Calculated properties

Compound	System	Theory	Remark	net atomic charge on the attacked Ta (Bader) [e]	q_Bader(leaving O) [e]	Partial charge (Bader) on the molecule's S [e]	Bader charge q(H) of the transferred atom [e]
non-crystalline Ta2O5	reaction Ta-O + H2S → Ta-SH + H-O of one molecule with one Ta-O bond, product of attack on a representative 1.9 Å Ta–O bond, attacked Ta initially coordinated by 6 O, leaving O by 2 Ta at 141° to that bond	r²SCAN+rVV10	a learned potential made the glass; other bonds change too; the attacked bond doesn't fully break	2.84	-1.30	-0.53	0.67